formula  symmetry  case  functional  remark  result
scandium gold silicide ScAuSi  F-43m  (331) surface  r²SCAN  may be polar  E_surf 1.6 J/m^2
lanthanum nickel antimonide LaNiSb  P63/mmc  -  r²SCAN  -  shear modulus of elasticity 34 GPa; modulus of elasticity 91 GPa
manganese tungsten nitride Mn2WN3  Cm  -  r²SCAN  -  mass per unit volume 7.52 g/cm3; energy relative to competing phases 66 meV/atom; cohesion energy 5.35 eV/atom
Al2BeSiP4  I-4  -  r²SCAN  -  magnetic moment per atom 0.0 μB per atom
WMo2O7  Pc  -  r2SCAN+rVV10  -  mean atomic volume 11 Å3/atom
intermetallic Co2Rh  Fd-3m  (311) surface  r²SCAN  -  E_surf 2.4 J/m^2
Heusler MnCo2Si  Fm-3m  (331) surface  r²SCAN  -  E_surf 2.6 J/m^2
NiFeSbAs  P21/m  -  r²SCAN  -  magnetic moment per atom 0.0 μB per atom